Calculated properties

[r2SCAN+rVV10 shifted to the HSE06 gap] Ba2HgSbP (space group P21/m): n(0) = 3.27, electronic dielectric constant = 10.7, index of refraction n for 589 nm light = 3.54, long-wavelength birefringence = 0.924, Δn(589 nm) = 0.253, E_onset (direct absorption, α = 1/μm) = 1.09 eV
[r2SCAN+rVV10] SrTlTeI (space group R3m): volume per atom = 40.4 Å3/atom
[r2SCAN meta-GGA] AlMg30CuO32 (space group P4/mmm): E_above_hull = 25 meV atom⁻¹, cohesive energy (E_coh) = 5.24 eV per atom, mass density = 3.72 g/cm3
[r2SCAN meta-GGA] PdSr (space group P63/mmc): DOS(E_F) = 0.41 per eV per atom
[r2SCAN meta-GGA] GaPdMg4 (space group C2/c): EFG V_zz (Pd) = -14.2 ×10²¹ V/m², EFG asymmetry parameter η at the Pd site = 0.22, magnitude of C_Q(Pd) = 227 MHz, position of the highest-frequency peak in the palladium NQR spectrum = 67.5 MHz, EFG V_zz (Ga) = 6.08 ×10²¹ V/m², EFG asymmetry parameter η at the Ga site = 0.16
[r2SCAN meta-GGA] Pd5Mg4Sb4 (space group R3m): elastic modulus c11 = 148 GPa, elastic modulus c12 = 77.2 GPa, elastic modulus c13 = 64.2 GPa, elastic modulus c33 = 156 GPa, elastic modulus c44 = 31.5 GPa, elastic modulus c14 = 10.9 GPa
[r2SCAN meta-GGA] Sn3GaPt4Ca2 (space group P-4m2): energy width ΔE of the hyperbolic window = 0.00 eV, average imaginary part of the interband relative permittivity (800–2500 nm) = 41
[HSE06 hybrid DFT] C16H19ClO2S (space group P-1): computed minimum direct band gap = 4.12 eV, computed band gap with SOC = 4.10 eV